DFT results

With SevenNet-0 (machine-learned potential), we obtain for rhombohedral SrIn2SnO6 (space group #148) an E_f of -1.92 eV/atom.
Calculations on monoclinic HfMo3C2N2 (space group #12) with MS-PBEl yield an average DOS within approximately ±0.2 eV of the Fermi level of 0.227 states/eV per atom.
With CAM-B3LYP, we obtain for monoclinic Cs2Pb2STe2 (space group #12) a computed lowest direct bandgap of 4.006 eV.
With r2SCAN, we obtain for tetragonal NaAu2PO4 (space group #121) an average DOS within approximately ±0.2 eV of the Fermi level of 0.093 states/eV per atom.
With r2SCAN, we obtain for monoclinic Co3AgCu4 (space group #8) a shortest bond length from Co to its first coordination sphere of 2.345 Å and a largest Co–ligand distance in the first coordination shell of 2.795 Å.
Calculations on monoclinic YCuTe2 (space group #12) with HSE06 yield an avg. NN distance at the Te site (2 neighbors) of 2.641 Å.
With HSE06, we obtain for trigonal GaBP2 (space group #156) ((11-20) in-plane biaxial strain of +1.6%) a computed lowest direct bandgap of 1.227 eV.
Calculations on trigonal CsGeSbI6 (space group #149) with PBEsol yield a shear modulus (VRH average) of 3.39 GPa, a polycrystalline Young's modulus (Hill) of 9.14 GPa, a second-order elastic constant C11 of 17.51 GPa, a second-order elastic constant C12 of 8.99 GPa and a second-order elastic constant C13 of 8.02 GPa.
With OFR2, we obtain for tetragonal MnAu9Cu2 (space group #123) (remark: doubtful: it includes the strain energy of another functional's geometry) an E_f of -0.03 eV/atom.
Calculations on tetragonal MgTl2CdF6 (space group #123) (at a pressure of 12 GPa) with GLLB-SC yield a directionally averaged hole effective mass (harmonic mean) of 0.859 mₑ.
With PET-OMat-S (machine-learned potential), we obtain for Zr2CoGe (space group P21/m) a minimum optical phonon frequency ω_min at the Γ point (imaginary modes negative) of 92.69 cm-1.
With rSCAN, we obtain for Sr2BiSbO6 (space group R-3) (at 8 GPa) an effective mass of electrons of 0.49 mₑ.